Simulation summary

Formula & Symmetry & Case & Method & Remark & Result \\
\hline
GaAs & F-43m & interstitial Ni at the As core of the Lomer edge dislocation, Burgers vector 1/2⟨110⟩, line along ⟨110⟩, glide plane (001), core structure: 5/7 ring, one defect per 16.0 Å of line & HSE06 on r2SCAN geometries & the same calculation in r2SCAN missed its lab check in Si; the crystal between the cell's cores is strongly sheared & dislocation binding energy of the defect with charge 0, positive if attractive 0.56 eV \\
InP & F-43m, #216 & substitutional Ge on the In site at the In core of the undissociated 60° dislocation, Burgers vector 1/2⟨110⟩, line along ⟨110⟩, glide plane (111), core structure: glide set, with a 5/7 ring and a single period, one defect per 16.7 Å of line & HSE06 on r2SCAN geometries & the same calculation in r2SCAN missed its lab check in Si; includes the potential of a charged line, which depends on the cell & dislocation binding energy of the defect with charge +1, positive if attractive 0.51 eV \\
CSi & F-43m, #216 & P_Si substitutional defect in the Si core of a pure-edge Lomer dislocation, Burgers vector 1/2⟨110⟩, line along ⟨110⟩, glide plane (001), core structure: 5/7 ring, one defect per 12.3 Å of line & dielectric-dependent r2SCAN hybrid on r2SCAN geometries & the same calculation in r2SCAN missed its lab check in Si; the crystal between the cell's cores is strongly sheared & dislocation binding energy of the defect with charge +1, positive if attractive 0.85 eV \\
Si & Fd-3m, #227 & Ge interstitial at the perfect 60° dislocation, Burgers vector 1/2⟨110⟩, line along ⟨110⟩, glide plane (111), core structure: glide set, with a 5/7 ring and its core atoms paired along the line, one defect per 15.4 Å of line & HSE06 on r2SCAN geometries & the same calculation in r2SCAN missed its lab check & segregation energy to the dislocation with E_F at VBM + 0.23 eV, sign chosen so that positive means attraction 1.64 eV; segregation energy to the dislocation with E_F at VBM + 0.73 eV, sign chosen so that positive means attraction 2.43 eV \\